Simulation summary

Task: estimate the DFT-PBE result for PdTiF6 (palladium titanium fluoride) (No. 148).
Answer: D_calc 3.67 g/cc, signed distance to the hull of all other phases (positive above) -9 meV atom⁻¹ and E_coh 4.53 eV/atom